First-principles data

Within r2SCAN, CaLuAl3O7 (P21) is found to have an effective mass of electrons of 0.46 m0.

Within r²SCAN+rVV10, K2BaSiTe4 (I-42m) is found to have an effective mass of electrons of 0.40 m0.

Within r²SCAN+rVV10, Mg2Ga2Se5 (P-3m1) is found to have an effective mass of electrons of 0.16 m0.

LuOF (P21/c) was studied in r2SCAN, where its effective mass of electrons equals 0.48 m0.